Simulation summary

crystal  space group  functional  energy of mixing from Mg5Ag2Zn5 and Mg5Au2Zn5 in the Pm structure [meV/atom]
Ag1 Au1 Mg5 Zn5  Pm, No. 6  PBE  -5.375